Simulation summary

* c-In2O3, Ga_In–C_O complex, lowest formation energy configuration for each q: DFT (r2SCAN) (remark: the supercell may bias an open shell's anisotropy; not checked against measurements) slope of the formation energy with tensile biaxial strain in the (001) plane (charge +3, Fermi level at the valence band top, minimum over orientations) -261 meV/%, slope of the formation energy with tensile biaxial strain in the (001) plane (charge +3, Fermi level at the valence band top, maximum over orientations) -55 meV/%, slope of the formation energy with tensile strain under uniaxial stress along [110] (charge +3, Fermi level at the valence band top, minimum over orientations) -122 meV/%, slope of the formation energy with tensile strain under uniaxial stress along [110] (charge +3, Fermi level at the valence band top, maximum over orientations) 11 meV/%
* quartz (SiO2) (P3221), Na_i–B_Si complex, lowest formation energy configuration for each q: DD-r²SCAN (remark: the supercell may bias an open shell's anisotropy; not checked against measurements) slope of the formation energy with tensile biaxial strain in the (001) plane (charge +1, Fermi level at the valence band top) -56 meV/%, slope of the formation energy with tensile strain under uniaxial stress along [100] (charge +1, Fermi level at the valence band top, minimum over orientations) -85 meV/%, slope of the formation energy with tensile strain under uniaxial stress along [100] (charge +1, Fermi level at the valence band top, maximum over orientations) 38 meV/%
* CaF2 (Fm-3m), La on Ca's site next to a vacancy of F, in its lowest form at each charge: DFT (r2SCAN) (remark: the supercell may bias an open shell's anisotropy; not checked against measurements) slope of the formation energy with tensile biaxial strain in the (001) plane (charge -1, Fermi level at the valence band top, minimum over orientations) -151 meV/%, slope of the formation energy with tensile biaxial strain in the (001) plane (charge -1, Fermi level at the valence band top, maximum over orientations) -141 meV/%, slope of the formation energy with tensile strain under uniaxial stress along [110] (charge -1, Fermi level at the valence band top, minimum over orientations) -40 meV/%, slope of the formation energy with tensile strain under uniaxial stress along [110] (charge -1, Fermi level at the valence band top, maximum over orientations) -38 meV/%
* β-Ga2O3 (C2/m), Sn on Ga's site next to Zn on Ga's site, in its lowest form at each charge: DD-r²SCAN (remark: the pair may not be bound; the supercell may bias an open shell's anisotropy; not checked against measurements) slope of the formation energy with tensile biaxial strain in the (001) plane (charge +2, Fermi level at the valence band top) -213 meV/%, slope of the formation energy with tensile strain under uniaxial stress along [100] (charge +2, Fermi level at the valence band top) -57 meV/%
* zircon-type HfSiO4, B_Si–Al_Si complex, lowest formation energy configuration for each q: DD-r²SCAN (remark: the supercell may bias an open shell's anisotropy; not checked against measurements) slope of the formation energy with tensile biaxial strain in the (001) plane (charge -1, Fermi level at the valence band top) 13 meV/%, slope of the formation energy with tensile strain under uniaxial stress along [100] (charge -1, Fermi level at the valence band top, minimum over orientations) -31 meV/%, slope of the formation energy with tensile strain under uniaxial stress along [100] (charge -1, Fermi level at the valence band top, maximum over orientations) 44 meV/%
* m-ZrO2, Sc_Zr–Nb_Zr complex, lowest formation energy configuration for each q: DD-r²SCAN (remark: the pair may not be bound; the supercell may bias an open shell's anisotropy; not checked against measurements) slope of the formation energy with tensile biaxial strain in the (001) plane (charge -2, Fermi level at the valence band top) -81 meV/%, slope of the formation energy with tensile strain under uniaxial stress along [100] (charge -2, Fermi level at the valence band top) -101 meV/%
* rhombohedral LaAlO3, H_i–Ca_La complex, lowest formation energy configuration for each q: DD-r²SCAN (remark: rough, as the host's stress is far from linear; the supercell may bias an open shell's anisotropy; not checked against measurements) slope of the formation energy with tensile biaxial strain in the (001) plane (charge +1, Fermi level at the valence band top) -53 meV/%, slope of the formation energy with tensile strain under uniaxial stress along [100] (charge +1, Fermi level at the valence band top, minimum over orientations) -48 meV/%, slope of the formation energy with tensile strain under uniaxial stress along [100] (charge +1, Fermi level at the valence band top, maximum over orientations) 20 meV/%
* α-Al2O3, V_Al–Mg_Al complex, lowest formation energy configuration for each q: hybrid DFT (HSE06) (remark: the spin is unsure; the supercell may bias an open shell's anisotropy; not checked against measurements) slope of the formation energy with tensile biaxial strain in the (001) plane (charge -1, Fermi level at the valence band top) -293 meV/%, slope of the formation energy with tensile strain under uniaxial stress along [100] (charge -1, Fermi level at the valence band top, minimum over orientations) -127 meV/%, slope of the formation energy with tensile strain under uniaxial stress along [100] (charge -1, Fermi level at the valence band top, maximum over orientations) -56 meV/%
* cubic Sc2O3 (Ia-3), F on O's site next to N on O's site, in its lowest form at each charge: DFT (r2SCAN) (remark: the supercell may bias an open shell's anisotropy; not checked against measurements) slope of the formation energy with tensile biaxial strain in the (001) plane (charge +1, Fermi level at the valence band top, minimum over orientations) -62 meV/%, slope of the formation energy with tensile biaxial strain in the (001) plane (charge +1, Fermi level at the valence band top, maximum over orientations) -17 meV/%, slope of the formation energy with tensile strain under uniaxial stress along [110] (charge +1, Fermi level at the valence band top, minimum over orientations) -36 meV/%, slope of the formation energy with tensile strain under uniaxial stress along [110] (charge +1, Fermi level at the valence band top, maximum over orientations) 1 meV/%
* rutile SnO2 (P42/mnm), N_O–In_Sn complex, lowest formation energy configuration for each q: DFT (r2SCAN) (remark: the supercell may bias an open shell's anisotropy; not checked against measurements) slope of the formation energy with tensile biaxial strain in the (001) plane (charge +3, Fermi level at the valence band top) -144 meV/%, slope of the formation energy with tensile strain under uniaxial stress along [100] (charge +3, Fermi level at the valence band top, minimum over orientations) -54 meV/%, slope of the formation energy with tensile strain under uniaxial stress along [100] (charge +3, Fermi level at the valence band top, maximum over orientations) -4 meV/%